According to r2SCAN+U, MnSnGeO6 in P312 has a largest local moment of 2.56 μB, a net magnetization of 0.00 T and a min(E_non-FM) − EFM of -3 meV per magnetic atom.